Simulation summary

Crystal & Space group & System & Method & Equilibrium volume V_0 (GGA-PBE) [Å³ per atom] & ΔE_f (PBE) [eV atom⁻¹] & PBE maximum on-site magnetic moment [Bohr magnetons] \\
\hline
Li2Cu2Co5O10 & P-3m1 & compare: mixture & DFT (PBE) & 9.55 & -1.136 & 0.34 \\